DFT results

gold oxide (AuO) (space group P21/c, no. 14)
functional: r2SCAN
volume: 15 Å³ per atom

C4H7I2NTe2 (space group Cc, no. 9), +2.4% axial strain in the [001] direction
functional: PBEsol
hole mass (harmonic mean over directions): 3.171 m_e